Simulation summary

According to PBEsol on HSE06 geometries, In on Si's site next to interstitial Fe in diamond cubic Si (space group Fd-3m) (charge 0, spin 3/2, about C2v symmetry, nucleus: Si with 4 Si at 2.35 to 2.36 Å, 5.95 Å from the atom with the most spin, mean of 2 alike) (remark: the isotropic part lacks core polarization) has a ²⁹Si isotropic hf coupling (A_xx + A_yy + A_zz)/3 of -4.91 MHz and an anisotropic ²⁹Si hyperfine constant b (A∥ = a + 2b) of -0.92 MHz.